First-principles data

Task: estimate the WC result for TaNb₂N₃ (Immm).
Answer: D(E) averaged from about 0.2 eV below to about 0.2 eV above E_F 0.466 states/eV per atom

Q: What does r²SCANh give for LiHg2TlTe4 (I-42m)?
A: The average volume per atom is 35 A^3/atom.

Q: What does GFN1-xTB (tight binding) give for Nb4TeS7 (P3m1) (remark: doubtful: it relaxed to a cell whose proportions differ from the given one's by over 8%)?
A: The calculated bandgap is 0.0 eV.

Q: What does rev-vdW-DF2 give for Hf₂ZrNbS₈ (P3m1) (pressurized to 4 GPa)?
A: The D(E) averaged from about 0.4 eV below to about 0.4 eV above E_F is 0.243 states/eV per atom.

Task: estimate the PBEsol result for FeCo₂Ni (P4/mmm).
Answer: K_0 230 GPa

Q: What does CHGNet 0.3.0 (machine-learned potential) give for Sr4Cr3O10 (I4/mmm) (-1.6% biaxial strain in the (001) plane) (remark: not the ground state)?
A: The average volume per atom is 12 A^3/atom.

Task: estimate the r²SCAN result for PdCuAu₆ (I4/mmm) (remark: doubtful: it includes the strain energy of another functional's geometry).
Answer: formation energy per atom 0.0 eV per atom

Task: estimate the PBEsol result for Nb₃MoN₄ (P6̄m2) (under biaxial strain of +1.5% in the (0001) plane).
Answer: D(E) averaged from about 0.2 eV below to about 0.2 eV above E_F 0.302 states/eV per atom, E(ε) − E(0) 9.683 meV atom⁻¹ and average of the two in-plane principal stresses (tension taken as positive) 10.32 GPa

Q: What does r²SCAN give for La₄FeCuCo₂Ge₈ (Cm) (under biaxial strain of -4.5% in the (001) plane)?
A: The average volume per atom is 18 A^3/atom.

Task: estimate the MS-PBEl result for PtSn₄ (Ccce) ([100] axis strained uniaxially by +0.5%).
Answer: D(E) averaged from about 0.2 eV below to about 0.2 eV above E_F 0.310 states/eV per atom

Q: What does r²SCAN give for CdCoF₅ (Immm) (ferromagnetically ordered)?
A: The average volume per atom is 14 A^3/atom.

Q: What does EAM (force field) give for MoAg₄ (I4/m)?
A: The single-crystal elastic constant C44 is 50.27 GPa, the Poisson's ratio (Voigt–Reuss–Hill average) is 0.357, the longitudinal sound velocity v_l (polycrystalline) is 3.804 km s⁻¹, the transverse elastic wave velocity in the polycrystal is 1.795 km s⁻¹ and the Θ_D (elastic) is 233.0 K.